Simulation summary

InZr3C2 (P63/mmc, #194)
functional: r²SCAN
formation energy: -0.9 eV atom⁻¹

La2Te (I4/mmm)
functional: r²SCAN+rVV10
formation energy: -1.2 eV atom⁻¹

Hf3Se5 (P31m)
functional: r²SCAN+rVV10
formation energy: -1.2 eV atom⁻¹

Pd4Cu (I4/mmm)
functional: r²SCAN
formation energy: 0.0 eV atom⁻¹

HfSc4N4 (I4/m, #87)
functional: r²SCAN+rVV10
formation energy: -2.0 eV atom⁻¹

DyPd7Au4 (P-1)
functional: r²SCAN
formation energy: -0.4 eV atom⁻¹

Th4Si3S (Cmmm, #65)
functional: r²SCAN
formation energy: -1.1 eV atom⁻¹

scheelite WSrO4 (I41/a, #88)
functional: HSE06+D3
formation energy: -2.7 eV atom⁻¹
observed: formation enthalpy = -398.3 kcal/mol (298 K)

AgCu8Hg4Ge3Te8S8 (Imm2)
functional: r²SCAN
formation energy: -0.2 eV atom⁻¹

Y5Al2Bi (I4/mcm)
functional: r²SCAN+rVV10
formation energy: -0.6 eV atom⁻¹

P4S6 (P21/m, #11)
functional: r²SCAN+rVV10
formation energy: -0.2 eV atom⁻¹
observed: P2S3 (phase not stated): formation enthalpy = -19.2 kcal/mol, or -0.167 eV/atom (298 K)

AlGeTe3 (P-31m, #162)
functional: HSE06
formation energy: -0.3 eV atom⁻¹

Li2SiS3 (Cmc21)
functional: HSE06
formation energy: -1.2 eV atom⁻¹

Al16Ti16Hf15Sr (P-3m1, #164), non-spin-polarized
functional: r²SCAN
formation energy: -0.3 eV atom⁻¹

CuInSiS4 (I-4)
functional: r²SCAN
formation energy: -0.7 eV atom⁻¹

Hf5Si3 (P63/mcm, #193)
functional: r²SCAN
formation energy: -0.8 eV atom⁻¹
observed: formation enthalpy = -559 kJ/mol (298 K)

MoHfO4 (Cmmm, #65)
functional: r²SCAN
formation energy: -2.8 eV atom⁻¹

alpha'-Sr2SiO4 (Pnma)
functional: r²SCAN+rVV10
formation energy: -3.4 eV atom⁻¹
observed: formation enthalpy = -2305 kJ/mol (orthorhombic, 298 K)

Bi2Mg6PN (Fm-3m, #225)
functional: r²SCAN
formation energy: -0.6 eV atom⁻¹

zinc-blende AlAs (F-43m)
functional: r²SCAN
formation energy: -0.6 eV atom⁻¹
observed: formation enthalpy = -27.8 kcal/mol (298 K)

ordered Sr0.5Ca0.5CO3 (P21/m, #11)
functional: r²SCAN
formation energy: -2.4 eV atom⁻¹

K3InAs2 (Ibam)
functional: r²SCAN+rVV10
formation energy: -0.6 eV atom⁻¹

chalcopyrite NaPN2 (I-42d, #122)
functional: r²SCAN
formation energy: -0.8 eV atom⁻¹

Ag8NiSn3Te4S8 (Cm)
functional: r²SCAN+rVV10
formation energy: -0.2 eV atom⁻¹